Simulation summary

## α-cristobalite SiO2(101) surface with 4.9 single silanol groups per nm², Hf atom (in C7H11HfN; bonded to N and 5 C, and to 2 O of the surface) of the adsorbed product of the step O-Hf(C5H5)(NMe2)2* + H → O-Hf(C5H5)(NMe2)* + HNMe2 (earlier: HfCp(NMe2)3 binds at O-H and loses NMe2 as HNMe2), θ = 0.61 nm⁻²
r2SCAN ΔSCF on r2SCAN+rVV10 geometries results
remark: its lab check passed, but had no case like this; its calibration, in a metal, may not carry over; the product may have lower forms; about the mean of a spin-split line; less sure for a transition metal in a compound
Hf 4f7/2 XPS binding energy referred to the vacuum level of the surface before adsorption and calibrated to a single measured peak: 20.72 eV

## the reaction cyclo[C(C(C)(CH2))CCHC(CH3)(O)CHCH]* → cyclo[C(C(C)(CH2))CCC(CH3)(O)CHCH]* + H* on Ru(10-11)
RPBE//rev-vdW-DF2 results
remark: not checked against measurements
reaction energy with each species adsorbed separately: -0.10 eV

## tetragonal (P42/nmc) HfO2 with Er on 6.25% of the cation sites and compensating vacancies on 1.56% of the O sites, clamped to the polar phase's (001) plane at -2% biaxial strain, in its own lowest orientation, one quasi-random Hf30Er2O63 cell
r2SCAN+rVV10 results
remark: this method missed its lab check
average clamped static dielectric constant: 38.3
static permittivity normal to the film at fixed strain, with its fourfold axis in the film's plane: 48.5
ε_min^S (static, smallest principal value): 19.7
intermediate principal static dielectric constant (strain-clamped): 40.3
largest principal static relative permittivity ε^S: 54.9

## hydroxylated monoclinic HfO2(-111), with 2.3 terminal OH and 2.3 bridging OH per nm², band of the C-C stretch of CH bonded to two C (mixed with the bend of CH bonded to two C; the highest in wavenumber of 3 such; 2 modes per cell) at the reacting site after the step OH* + aniline → NHPh* + H2O, 1.3 nm² cell
DFT (PBEsol) results
remark: such values missed their lab check in r2SCAN+rVV10; the product may have lower forms
intensity-weighted mean harmonic frequency: 1594 1/cm

## C2H4 on an unpassivated rutile SnO2(110) surface, not dissociated, surface concentration 0.78E14 cm-2
r2SCAN+rVV10 results
closest bonding distance of adsorbate C to surface Sn: 2.18 Å
closest bonding distance of adsorbate C to surface O: 1.46 Å
maximum change in C–C bond length upon adsorption: 0.203 Å
largest Δr(C–H) upon adsorption: 0.009 Å

## the reaction MoO2Br2(g) + 3/2 Si2H6(g) → Mo(s) + SiBr2(g) + 2 SiO(g) + 9/2 H2(g)
RPBE//rev-vdW-DF2 results
remark: this method missed its lab check, putting depositions too far uphill
electronic contribution to the reaction energy: 3.28 eV
free energy of reaction, ΔG_r, at 200 °C and a partial pressure of 1 bar for each gas: 0.07 eV
free energy of reaction, ΔG_r, at 300 °C and a partial pressure of 1 bar for each gas: -0.54 eV
free energy of reaction, ΔG_r, at 400 °C and a partial pressure of 1 bar for each gas: -1.15 eV

## the gas-phase silylation RhCl(CO)2 + SiHCl3 → Rh(SiCl3)(CO)2 + HCl
ωB97X-D3(BJ) results
interatomic distance R(Rh-Si) of the newly created bond in the first product: 2.24 Å
Rh-Si Mayer BO (bond formed, product 1): 0.88
Hirshfeld charge q(Rh) in the first product: 0.06 e
r(H–Cl) for the bond formed in the second product: 1.28 Å
H-Cl Mayer BO (bond formed, product 2): 0.99

## C11b MoSi2(110) / CsCl-type IrAl(110) junction, stack order bottom → top, 8:11 coincidence-lattice match, strained by at most 2%, twist angle 13° between consecutive crystals' close-packed rows
DFT (r2SCAN) results
remark: this method missed its lab check; an idealized interface
W_adh for MoSi2 (bottom)/IrAl (top): 2.90 J m-2

## ZnInGaO4 (indium gallium zinc oxide) (R3m, no. 160), Sb_Zn
HSE06 + a hydrogenic model with r2SCAN's band mass results
remark: the host's gap may be too narrow
ε(+/0) − E_v: 3.01 eV
E_c − ε(+/0): 0.03 eV

## (2×1) reconstruction of clean Si(001), band of the symmetric stretch of H bonded to Ge and Si (one mode per cell) at the reacting site after the step Ge2H6(g) → Ge2H5* + H* (at neighbouring atoms of two dimers in one row (bare Si and bare Si)), supercell cross-section 2.4 nm²
DFT (PBEsol) results
remark: not checked against measurements; the product may have lower forms
surface-normal component of the infrared intensity per cell: 0.1 km/mol

## H-covered Si(001)-2×1, reaction SiHSiH3(g) + H* → SiH2(SiH3)* (insertion in a surface bond) at a surface Ge atom next to Si, 2.36 nm² cell
r2SCAN+rVV10 results
remark: not checked against measurements; no saddle was found
forward barrier from the beginning of the reaction path: 0.00 eV

## β-Si3N4(0001) surface with 6.0 NH2/nm² and 6.0 NH/nm², reaction N-Zr(NMe2)3* + NH3 → N-Zr(NH2)(NMe2)2* + HNMe2 (co-reactant's ligand exchange; following N-H* + Zr(NMe2)4 → N-Zr(NMe2)3* + HNMe2; the grafted Zr is bonded to one NH and one NH2 of the surface), periodic surface cell, 1.50 nm²
RPBE//r2SCAN+rVV10 results
remark: r2SCAN+rVV10 missed its lab check on barriers; the saddle covers only part of the step
ΔE‡ (from the adsorbed state): 1.23 eV
apparent activation energy (TS relative to the separated reactants): 0.90 eV
reverse reaction barrier relative to the adsorbed product state: 0.92 eV

## an isolated pair of neutral Ni and La atoms, lowest electronic state found, head-on collision, by centre-of-mass energy
scalar-relativistic LDA results
remark: not checked against measurements
minimum internuclear distance at a collision energy of 1 eV: 1.589 Å
minimum internuclear distance at a collision energy of 3 eV: 1.543 Å
minimum internuclear distance at a collision energy of 10 eV: 1.436 Å
minimum internuclear distance at a collision energy of 30 eV: 1.275 Å
minimum internuclear distance at a collision energy of 100 eV: 1.057 Å
minimum internuclear distance at a collision energy of 300 eV: 0.854 Å

## dissociative electron attachment to gas-phase SiFBr2 yielding SiBr2⁻ + F
B2GP-PLYP-D3(BJ)//ωB97X-D3(BJ) results
remark: not checked against measurements
0 K thermochemical threshold energy: 3.21 eV

## *MoO(NH)Cl3 → *MoO(HCl)NCl2 on β-Mo2N(001) (Mo/N termination)
optB88-vdW//rev-vdW-DF2 results
remark: this method puts whole depositions too far uphill
reaction energy with each species adsorbed separately: 1.43 eV

## corundum (aluminum oxide), F_i, -1 charge state, 1 × 10²⁰ defects per cm³, excluding phonon scattering by free carriers
r2SCAN + T-matrix and Boltzmann transport results
remark: this method missed its lab check on dopants that give free carriers; the defect's scattering is probably a little low
κ_L (⊥ c, 300 K): 32.4 W/(m·K)
lattice thermal conductivity along the c axis at room temperature: 34.0 W/(m·K)